Calculated properties

We ran r2SCAN+SOC on the (010) Sc₂Ru₃Al surface (space group Cmmm, no. 65) (13.1 Å slab) and found that its vacuum work function is 4.21 eV.
We ran MS1 on the (010) V₅Ir surface (space group Cmmm, no. 65) (18.7 Å slab) and found that its vacuum work function is 4.69 eV.
When the (10-10) surface of Ba2Sr7 (space group P-3m1) (11.6 Å film) is calculated with HISS, the vacuum work function is 2.42 eV.
When the (100) surface of Mg2La2Sb2N (space group I4/mmm) (9.1 Å film) is calculated with PBEsol, the vacuum work function is 3.27 eV.